Calculated properties

amorphous In-Ga-Zn oxide (In:Ga:Zn = 4:2:3), O atom (bonded to 1 In and 2 Ga; 2.95 Å from the defect) at interstitial H (charge +1; as a hydroxyl; nearest metals Ga at 2.5 Å, In at 2.5 Å, In at 2.6 Å, Ga at 2.7 Å and In at 2.8 Å) by DFT (r2SCAN) (remark: such values missed their lab check; a learned potential made the glass) -> ¹⁷O quadrupolar coupling constant C_Q 5.60 MHz, asymmetry parameter η of the electric field gradient tensor 0.25